First-principles data

ordered Ta0.5Nb0.5N (space group P-6m2), (11-20) face, 4.4 Å film
functional: DFT (LDA)
work function Φ: 4.25 eV

PbSSeSn (space group P3m1), (11-20) face, 6.2 Å film
functional: DFT (r2SCAN)
calculated direct gap E_g,dir: 1.080 eV